Calculated properties

Formula, Space group, Theory, Bulk modulus B_0 [GPa]
Ba2Pd6BAs, R-3m, r2SCAN meta-GGA, 96
SnNb3S6, P63/mcm, r2SCAN meta-GGA, 64
La3RhSe2, I4/mmm, r²SCAN+rVV10, 69
Hf2AuSi2, P4/mbm, r2SCAN meta-GGA, 159
Ti2SiC MAX phase, -, r2SCAN meta-GGA, 175
Cs6US6, R-3, r²SCAN+rVV10, 24
Sc7Ge2Te2, Imm2, r2SCAN meta-GGA, 78
Mn2CuSnGe, Pmma, r2SCAN meta-GGA, 84